r²SCAN gives CsAg₂HgF₈ [No. 2] a theoretical band gap with spin-orbit coupling of 0.00 eV. r²SCAN gives HoPtIn [P-62m] (remark: 4f levels left out) a theoretical band gap with spin-orbit coupling of 0.00 eV. r²SCAN predicts that PdCu₅Au₄ [No. 123] has a theoretical band gap with spin-orbit coupling of 0.00 eV. r²SCAN gives Mg8Ir2In [Cm] a theoretical band gap with spin-orbit coupling of 0.00 eV.